According to rev-vdW-DF2, CH2C(O)CHC adsorbed on the Mo(110) surface has a shortest bond from adsorbate C to surface Mo of 2.09 Å, a shortest bond from adsorbate O to surface Mo of 2.12 Å, a longest C-C bond length within the adsorbate of 1.46 Å, a longest C-H bond length within the adsorbate of 1.11 Å and a C-O bond length within the adsorbate of 1.37 Å.